Compound & Symmetry & Case & Method & Remark & Result \\
\hline
dissociation of adsorbed CpH into adsorbed Cp and H on Ru(10$\bar{1}$5) & - & - & RPBE//rev-vdW-DF2 & not checked against measurements & ΔE$_{r}$ (each adsorbed species calculated separately) -0.26 eV \\
oxidative addition reaction CuCl + SiH$_{2}$Cl$_{2}$ → Cu(SiH$_{2}$Cl)Cl$_{2}$ in the gas phase & - & - & PW6B95-D3(BJ)//ωB97X-D3(BJ) & the same calculation in ωB97M-V missed its lab check on transition metals' reaction enthalpies; a species has a lower, rearranged form; a species is a high-lying triplet, not what would really form & enthalpy change of the reaction at 298 K 186.6 kJ mol⁻¹ \\
gaseous RuCp2 & - & - & PBE0-D3(BJ) & - & molecular dipole 0.00 D; HOMO energy, E$_{HOMO}$ -6.02 eV; calculated energy difference between the LUMO and the HOMO 5.87 eV; zero-point vibrational energy 446.1 kJ mol⁻¹; S°_298 363 J/(mol K); harmonic vibrational frequency of the most intense IR band 829 cm^-1 \\
hydrogenated amorphous silicon carbide (SiC:H) with 42% H (modelled as Si40C44H60) & - & reaction Si-H + NH3 → Si-NH2 + H2 of one molecule with one Si-H bond, at one 1.49 Å bond picked as typical, with the attacked Si bonded to 1 H, 2 C and 1 Si, and the leaving H to 1 Si & r2SCAN+rVV10 & not checked against measurements; the glass is a bond-switching model & energy of the pre-reaction complex relative to the gas-phase molecule and the bare glass -0.14 eV \\
porous organosilicate glass (SiCOH) with a CH3:Si ratio of 2:3 (Si$_{27}$C$_{18}$O$_{45}$H$_{54}$ model) & - & reaction Si-CH3 + HCl → Si-Cl + CH4 of one molecule with one Si-CH3 bond, one bond selected for low E$_{product}$, r = 1.84 Å, θ(Si–C–X) = 110°/111°/111°, nearest neighbors of attacked Si: 3 O and 1 C, of leaving C: 3 H and 1 Si & transition-state theory on r2SCAN+rVV10 & not checked against measurements; the glass is a bond-switching model; no tunnelling or back reaction & log10 of the frequency factor in s⁻¹ at 900 °C, zero-point term included 12.0 \\
clean RuAl(110) slab & - & C atom (in C10H9Ru; bonded to H, 2 C and Ru; one of 6 alike) of reacted RuCp2 (split into C10H9Ru (on Al and Ru) and H (on Ru)), adsorbate coverage of 1.00 per nm² & r2SCAN on r2SCAN+rVV10 geometries & other products may be lower & Bader effective charge of carbon in the ground state -0.18 e; q$_{Bader}$(C) with the core hole (hole charge included) -1.22 e; change in adsorbate Bader electron population from the ground state to the core-hole state (overestimates electron transfer) 0.85; full span of initial-state C 1s XPS shifts within the set of like atoms (highest − lowest) 0.49 eV \\
hydrogenated amorphous silicon carbonitride (SiCN:H) with 21% H (modelled as Si46N32C26H28) & - & reaction Si-H + HF → Si-F + H2 of one molecule with one Si-H bond, at one 1.48 Å bond picked for a low product, with the attacked Si bonded to 1 H and 3 N, and the leaving H to 1 Si, with the molecule beside it, before it reacts & r2SCAN+rVV10 & the glass is a bond-switching model & distance between the attacked Si and the leaving H 1.47 Å; separation between the Si under attack and the incoming molecule's F 2.90 Å; distance between the attacking molecule's fluorine and the transferring hydrogen 1.00 Å; d(H_leaving–H_transferred) 3.08 Å \\
a-Al$_{2}$O$_{3}$/a-Si$_{3}$N$_{4}$ stack & - & N atom (bonded to 3 Si at 1.69 to 1.71 Å; 1.2 Å into the amorphous Si3N4 from the interface) in a stack & r2SCAN ΔSCF on HSE06 geometries & atoms' shifts narrowly missed their lab check; one small model of the interface & ΔBE(N 1s) vs. the amorphous Si$_{3}$N$_{4}$ interior mean 0.21 eV \\
mono-F-terminated Si(100)-(2×1) (one F bonded to each dimer atom) & - & etch step (*Si)2(*SiF)Si• + HBr(g) → (*Si)2(*SiF)SiBr + H(g) (the dangling bond taking Br from HBr), 1.18 nm² slab cell & HSE06-D3(BJ)//r2SCAN+rVV10 with a ωB97M-V cluster correction & r2SCAN+rVV10 missed its lab check on barriers; semilocal DFT tends to lower or remove radicals' barriers & reaction barrier with respect to the adsorbed reactant 0.84 eV; relative energy of the transition state, with the separated reactants as zero 0.53 eV; energy barrier of the back reaction from the adsorbed products 0.26 eV; effective barrier including desorption, defined as the largest rise from any state to a later state 0.84 eV \\
Li4RhH4 & I4/m & r2SCAN structure & HSE06 + Boltzmann transport with a constant mean free path & not checked against measurements & transverse orbital magnetoresistance Δρ/ρ at Bλ = 100 T nm (averaged over three axes) 0.25 %; transverse orbital magnetoresistance Δρ/ρ at Bλ = 1000 T nm (averaged over three axes) 11 %; ordinary (orbital) longitudinal magnetoresistance averaged over three axes at a field–mean-free-path product of 100 T nm 0.13 %; ordinary (orbital) longitudinal magnetoresistance averaged over three axes at a field–mean-free-path product of 1000 T nm 6.1 % \\
TaI$_{5}$/SiCl$_{4}$/H$_{2}$ thermal ALD of TaSi$_{2}$ (dosed in that order) on Si-terminated TaSi$_{2}$(10$\bar{1}$2) & - & doses: 10 Pa for 2 s then 100 Pa for 10 s then 100 Pa for 10 s, with 5 s purges & a mean-field microkinetic model on r2SCAN+rVV10//rev-vdW-DF2 (worse than guessing on published processes) & this model missed its lab check; growth from the precursor alone may be false; etching; that may be false, as this functional puts deposition too far uphill; the amount may depend on the film's assumed reach & net growth per cycle (GPC) of Si at 400 °C -9.2 atoms/nm²; net growth per cycle (GPC) of Ta at 400 °C -4.6 atoms/nm² \\
F⁻ formation from gaseous SiF$_{2}$(OH) by electron-induced ion-pair dissociation, leaving SiF(OH)⁺ & - & - & B2GP-PLYP-D3(BJ)//ωB97X-D3(BJ) & not checked against measurements & 0 K thermochemical threshold energy 10.94 eV \\
single Mo adatom on Pt(111) covered by one pseudomorphic Ag layer & - & - & r2SCAN+rVV10 & this method missed its lab check on metal adatoms; the slab's magnetism may be an artefact; the added element's arrangement is assumed & energy of adsorption from the free atom (negative for stable adsorption) -2.194 eV \\
amorphous SiO$_{2}$ surface with an OH density of 4.1 nm⁻² & - & reaction [C5H7O2]* + MoF6 → F* + [C5H7O2]MoF5* at a full inhibitor layer of acetylacetone (enol) (bound by Hacac → C5H7O2* + H*; 0.7 per nm²), in-plane cell area 1.45 nm² & r2SCAN+rVV10 & not checked against measurements; an unconfirmed saddle; one patch of a glass that a learned potential made; the slab has a lower form & transition-state level, with the zero of energy at the separated reactants 0.11 eV; energy barrier with respect to the adsorbed state 0.85 eV \\
Σ51 (117)[1-10] symmetric tilt grain boundary in rock-salt MgO & - & - & HSE & from thin grains and few k-points, so it can be tenths of an eV off; the two grains' band edges are offset, which narrows the gap & calculated band gap 4.89 eV; E$_{HO}$ − E$_{VBM}$(bulk) 0.06 eV; lowest unoccupied level minus the bulk CBM -1.56 eV \\
amorphous In-Ga-Zn oxide (In:Ga:Zn = 1:3:2) & - & Ga atom (neighbours O at 1.82, 1.83 and 1.83 Å; H at 1.69 Å; nearest metal Zn at 2.98 Å; 1.69 Å from the defect) at an O vacancy holding two H (charge +2; as one H on metal and a hydroxyl; the missing O was bonded to 2 In, 1 Ga and 1 Zn; nearest metals Ga at 1.7 Å, In at 2.2 Å, Zn at 2.6 Å, In at 2.7 Å and Ga at 3.7 Å) & r²SCAN & such values missed their lab check; a learned potential made the glass & ⁷¹Ga C_Q 16.3 MHz; asymmetry parameter of the nuclear quadrupole interaction 0.35 \\
polar orthorhombic (Pca21) Hf$_{0.5}$Zr$_{0.5}$O$_{2}$ with Bi on 18.8% of the cation sites and compensating vacancies on 4.69% of the O sites & - & σ = 0, Hf$_{13}$Zr$_{13}$Bi$_{6}$O$_{61}$ SQS (one configuration), monodomain, direction 1 = longest axis, direction 3 = +P defined from the fluorite structure & r²SCAN & not checked against measurements & d33,f piezo coefficient of a clamped thin film (c-axis direction) 0.04 pm/V \\
Pca2_1 ZrO$_{2}$ (101) slab in vacuum (8 cation layers) & - & polar axis ∥ c, biaxial strain ε = -1.5%, uncapped, P+ and P− faces as in the as-cut film & r2SCAN+rVV10 & not checked against measurements & longitudinal in-plane stress along the cell's 4.99 Å side in an equally strained bulk crystal (tension taken as positive) -6.26 GPa; transverse in-plane stress in an equally strained bulk crystal (⊥ to the cell's 4.99 Å side, tension taken as positive) -5.62 GPa; magnitude of the in-plane shear stress along the 4.99 Å cell edge in the bulk crystal at the same strain 0.06 GPa \\
amorphous InGaZnO4 with 6.9 OH per nm² & - & C atom (in CO; bonded to O, and to O and In of the surface) of reacted CO (turned into CHO2 (with OH from the slab, on In and Zn)), coverage 0.86 per nm² & r2SCAN ΔSCF on r2SCAN+rVV10 geometries & its lab check passed, but had no case like this; one small patch, and a learned potential made the glass; the surface is metastable, as it has a lower form; other products may be lower; less sure, as electrons probably drifted into a level that the hole pulls down & C 1s binding energy (referenced to the vacuum level of the adsorbate-free surface, calibrated to one measured line) 292.80 eV \\
elementary step SiClF$_{2}$* + * → SiF$_{2}$* + Cl* on tetragonal WSi$_{2}$(112) with Si termination & - & - & r2SCAN+rVV10//rev-vdW-DF2 & not checked against measurements & ΔE$_{r}$ (each adsorbed species calculated separately) -0.31 eV \\
the gas-phase dissociative electron attachment e⁻ + La(OMe) → La⁻ + OCH3 & - & - & PBE0-D3(BJ)//ωB97X-D3(BJ) & not checked against measurements; an atom's spin-orbit lowering may be too small & 0 K thermochemical threshold energy 4.31 eV \\
amorphous In-Ga-O with In:Ga = 3:1 & - & O vacancy (charge +1; the missing O was bonded to 4 In; nearest metals In at 2.2 Å, In at 2.3 Å, In at 2.3 Å, In at 2.4 Å and In at 3.6 Å) & HSE06 on r2SCAN geometries & not checked against measurements; a learned potential made the glass; it may ionize in a larger cell; this form is never the stable one in HSE06 & second-moment width √M$_{2}$ of the full In, Ga and H ESR hyperfine envelope 136.8 mT; standard deviation σ of the entire In, Ga and H hyperfine pattern in ESR after removing the nucleus with the largest contribution 88.9 mT; spin PR (fraction of the ~180-atom supercell) 0.117 \\
YPdPb & P$\bar{6}$2m & r2SCAN lattice parameters and atomic positions & PBEsol + Boltzmann transport with a constant mean free path & not checked against measurements & transverse orbital magnetoresistance Δρ/ρ at Bλ = 100 T nm (averaged over three axes) 1.4 %; transverse orbital magnetoresistance Δρ/ρ at Bλ = 1000 T nm (averaged over three axes) 43 %; ordinary (orbital) longitudinal magnetoresistance averaged over three axes at a field–mean-free-path product of 100 T nm 0.52 %; ordinary (orbital) longitudinal magnetoresistance averaged over three axes at a field–mean-free-path product of 1000 T nm 16 % \\
GaAs & - & germanium replacing gallium, 1×10²⁰ cm⁻³ of defects in the +1 charge state, neglecting phonon-carrier scattering & HSE06 (partly with r2SCAN force constants) + T-matrix and Boltzmann transport & the same calculation in r2SCAN missed its lab check on dopants that give free carriers; the defect's scattering is probably a little low & k$_{L}$ (T = 300 K, boundary scattering length 20 nm) 7.06 W/m-K; k$_{L}$ (T = 300 K, boundary scattering length 100 nm) 16.2 W/m-K; k$_{L}$ (T = 300 K, boundary scattering length 1000 nm) 31.2 W/m-K \\